First-principles data

AlGe$_{2}$NaO$_{6}$ (R3)
functional: r²SCAN
net spin moment: 0.00 μB/atom

Cs$_{2}$MgPb$_{4}$ (Cmc2$_{1}$)
functional: PBE
net spin moment: 0.00 μB/atom

CsSb (cesium monoantimonide) (P4$_{1}$)
functional: HSEsol
net spin moment: 0.00 μB/atom

CuP$_{2}$Ti$_{3}$ (P$\bar{4}$m2)
functional: r²SCAN
net spin moment: 0.00 μB/atom